First-principles data

compound, space group, system, functional, remark, result
TaNb5Ru2, I4/mmm, -, DFT (LDA), -, density of states within about 0.2 eV of the Fermi level 0.639 states/eV per atom
La6InSn3, Pmm2, -, HISS, doubtful: it relaxed to a cell whose proportions differ from the given one's by over 8%, density of states within about 0.2 eV of the Fermi level 0.714 states/eV per atom
WSeTe, P-3m1, -, hybrid DFT (HSE06), -, density of states within about 0.2 eV of the Fermi level 0.276 states/eV per atom
NbCo3Al2, P4/mmm, at 5 GPa, DFT (PBEsol), -, density of states within about 0.2 eV of the Fermi level 0.502 states/eV per atom
Ti3TaRu4, P4/mmm, -, AM05, -, density of states within about 0.2 eV of the Fermi level 0.466 states/eV per atom
Ti2PdNi3Al2, P-4m2, -, hybrid DFT (HSE06), -, density of states within about 0.2 eV of the Fermi level 0.586 states/eV per atom
Ga2BAlN3Sb, Pm, on the lattice of Ga2BAlN3As, LAK, -, density of states within about 0.2 eV of the Fermi level 0.037 states/eV per atom
Ge2SiC, Pmm2, -, DFT (LDA), -, density of states within about 0.2 eV of the Fermi level 0.225 states/eV per atom; mean Fermi velocity 9.020 10⁵ m/s